Simulation summary

orthorhombic CsGaH4 (Pnma, orthorhombic) was studied in PBEsol+D3(BJ), where its computed maximum gap around the Fermi energy equals 4.851 eV and its computed energy of the lowest unoccupied state relative to the highest occupied state equals 4.851 eV.
hexagonal LuCuO2 (P6_3/mmc, hexagonal) was studied in r2SCAN0, where its computed maximum gap around the Fermi energy equals 4.812 eV and its computed energy of the lowest unoccupied state relative to the highest occupied state equals 4.812 eV.